K3ClI2 (space group #12), neutral chlorine vacancy, biaxial ε∥ = +2.4%, (11-20) plane in the ordered lattice's basis, cell size 24 atoms / DFT-PBEsol / avg. 1NN radial relaxation around the defect (+ outward, − inward): 0.086 Å / maximum atomic displacement in the host lattice: 0.126 Å
(0 0 1) Ni3Sn4 surface (space group #12), 9.9-Å-thick slab / DFT-PBE / electronic DOS in a window of about ±0.2 eV centered on the Fermi energy: 0.556 states/eV per atom
GaAl2As3 (space group I-4m2), neutral Ga interstitial, 30-atom cell / LAK / calculated max. energy gap near EF: 1.617 eV / calculated occupied-unoccupied gap: 0.000 eV
(0 0 1) SrSi2 surface (space group #212), 9.7-Å-thick slab / DFT-PBEsol / surface energy per unit area: 0.96 J/m^2